wurtzite AlN with Zn on 16.7% of the cation sites and Hf on 16.7% of the cation sites ((0001) film at +1% biaxial strain, one quasi-random Al32Zn8Hf8N48 cell) was studied in r2SCAN+rVV10, where its theoretical density equals 5.283 g/cm³, its effective polar phonon frequency normal to the c axis equals 580 cm^-1 and its effective frequency of polar phonons polarised along c equals 466 cm^-1.